DFT results

Substitutional antimony on the germanium site (SbGe) (site 2 of 2) in HfZrGe2O8 [#5] (1 in 4) was studied in r2SCAN meta-GGA, where its net spin magnetic moment per cell equals 1 μ_B and its maximum local spin moment equals 0.270 μ_B.

Substitutional ruthenium on the tantalum site (RuTa) in TaNbO5 [#6] (under +2.4% of biaxial strain in the (001) plane (on the ordered crystal's own axes), 1 in 4) was studied in r2SCAN meta-GGA (remark: doubtful), where its net spin magnetic moment per cell equals 3 μ_B.

A neutral missing potassium atom (VK) (site 1 of 2) in K3TaNb2O9 [#38] (30-atom cell) was studied in DFT (PBEsol) (remark: doubtful), where its net spin magnetic moment per cell equals 0.199 μ_B and its maximum local spin moment equals 0.019 μ_B.

Substitutional nitrogen on the oxygen site (NO) (6-fold site) in BaTiO3 [#35] (under +2.4% of biaxial strain in the (110) plane, 1 in 18) was studied in DFT (PBE), where its net spin magnetic moment per cell equals 1 μ_B and its maximum local spin moment equals 0.550 μ_B.